1. SrAg₅In (I-4m2): r2SCAN meta-GGA cell volume per atom 21.0 A^3/atom
2. BaSrPtI (P2₁/m): DFT (PBEsol) bulk modulus 31 GPa
3. TaPt (Cmcm), +1.5% biaxial strain in the (010) plane: HSE06 hybrid DFT (remark: without LO-TO splitting) highest Γ-point phonon frequency 179 cm-1
4. Ruddlesden-Popper Sr3Fe2O6 (I4/mmm), +4.5% shear strain between [001] and [110]: DFT (PBEsol) (remark: not the ground state) density of states N(E) averaged over approximately EF ± 0.4 eV 0.417 states/eV per atom, electron spin polarization in an energy window around EF -63.84 %, maximum site-projected spin moment 3.233 μB, elastic strain energy 4.939 meV atom⁻¹, shearing stress (τ) 2.659 GPa